Calculated properties

monoclinic Zr2MoN3 [C2/m] was studied in r2SCAN, where its shortest interatomic distance d_min equals 2.190 Å.

Within rev-vdW-DF2, monoclinic Lu2In4C3At6 [C2/m] is found to have an electronic DOS in a window of about ±0.4 eV centered on the Fermi energy of 0.250 states/eV per atom and an energy of mixing ΔE_mix (reference states: Lu2CAt2 and In2CAt2, both in space group P-3m1) of 1.190 meV atom⁻¹.

The (001) surface of PbVO3Cl [Pnma] (10.7 Å film) was studied in r2SCAN+rVV10, where its CBM depth below vacuum equals 5.5 eV.

Within r2SCAN+D3(BJ)-ATM, a neutral V-on-Si antisite in Sr3VSi2O8 [P-3m1] (42-atom cell, from the pure elements) (remark: doubtful: the run may have ended in a false, metastable or unconverged electronic or spin state) is found to have an energy of formation of 2.2 eV.

Within HISS, trigonal RhCo [P-3m1] is found to have a theoretical Eg of 0.0 eV.

Within PET-OMat-S (machine-learned potential), P-site Sn in rhombohedral Sr2CaP2O8 [R-3m] (1/8 substitution) is found to have a substitution energy of 6.6 eV.

A neutral Rb vacancy in monoclinic CsRbAg2HfSe4 [P2] (36-atom host supercell) was studied in HSE06, where its theoretical width of the largest electronic gap close to EF equals 2.631 eV and its theoretical energy separation between the highest filled and lowest empty states equals 0.000 eV.

Within PBEsol, a neutral O vacancy (site 1 of 4) in La5Ir2O12 [C2/m] (38-atom cell, from the pure elements) is found to have an energy of formation of 3.3 eV.

monoclinic Al4N2AsP [Cc] was studied in r2SCAN, where its energy of mixing ΔE_mix (reference states: Al2NP and Al2NAs, both in space group Pmn21) equals 3.385 meV atom⁻¹.

a hexagonal BaPt2In(11-20) slab [P6_3/mmc] (film thickness 11.6 Å) was studied in optPBE-vdW (remark: doubtful: it includes the strain energy of another functional's geometry), where its surface formation energy equals 0.9 J/m².

Ti4Ru [R-3m] was studied in PBEsol, where its C33 equals 270.8 GPa, its C44 equals 68.79 GPa, its νH equals 0.302, its longitudinal sound speed in the polycrystalline material equals 6.213 km s⁻¹, its polycrystalline transverse sound velocity equals 3.310 km s⁻¹ and its θD^el equals 441.9 K.

Within r2SCAN+rVV10, F-site O (site 1 of 3) in a sheet of In3SeF7 (1/21 substitution) is found to have a cell spin magnetic moment of 1 μ_B and a maximum spin magnetic moment on a single atom of 0.195 μ_B.

N-site C (site 2 of 5) in monoclinic GaAl5N5P [Cm] (1/15 substitution) was studied in DSH, where its theoretical energy separation between the highest filled and lowest empty states equals 0.000 eV.

a cotunnite-type EuCl2(010) slab (film thickness 6.6 Å) was studied in HSE06, where its net magnetic moment μ equals 2.3 μB per atom.

Within HSE06, a rhombohedral La2CuSi(11-20) slab [R3m] (film thickness 8.4 Å) is found to have an electronic DOS in a window of about ±0.2 eV centered on the Fermi energy of 0.559 states/eV per atom.

Within r2SCAN, a neutral Sr-on-La antisite (site 1 of 2) in rhombohedral SrLa2ZrO6 [R3] (70-atom host supercell) is found to have a cell spin magnetic moment of 1 μ_B and a maximum spin magnetic moment on a single atom of 0.085 μ_B.

a monoclinic Mg2HfO4(100) slab [C2/m] (film thickness 5.3 Å) was studied in r2SCAN, where its CBM depth below vacuum equals 1.7 eV.

Within SCAN0, Mo substituting for Al in AlSb [F-43m] (1 in 16) (remark: doubtful) is found to have a theoretical width of the largest electronic gap close to EF of 1.679 eV and a theoretical energy separation between the highest filled and lowest empty states of 1.679 eV. Experiment gives undoped AlSb (F-43m) a band gap of 1.58 eV (indirect).

an orthorhombic Li5ReN4(010) slab [Pmmn] (film thickness 6.7 Å) was studied in MS-PBEl (remark: doubtful: it includes the strain energy of another functional's geometry), where its surface formation energy equals 0.9 J/m².

The (100) surface of In4GaP4As [Imm2] (4.1 Å film) was studied in PBEsol, where its valence band maximum below the vacuum level equals 5.2 eV.

Within vdW-DF-cx, rhombohedral LiSnAs [R-3m] is found to have a formation energy from the elements of -0.4 eV per atom.

Within LDA, an orthorhombic Ca3Mg2In3(010) slab [Immm] (film thickness 7.4 Å) (remark: doubtful) is found to have an electronic DOS in a window of about ±0.2 eV centered on the Fermi energy of 0.817 states/eV per atom.

Within HISS, a neutral Te vacancy (next to 3 Hf) in trigonal HfPtTe4 [P-3m1] (24-atom host supercell) is found to have an electronic DOS in a window of about ±0.4 eV centered on the Fermi energy of 0.162 states/eV per atom.

Pd-site Ni (site 4 of 7) in monoclinic Pt5Pd7 [Cm] (1/21 substitution) was studied in PBEsol, where its electronic DOS in a window of about ±0.4 eV centered on the Fermi energy equals 1.590 states/eV per atom and its spin polarization ratio near the Fermi energy equals -5.45 %.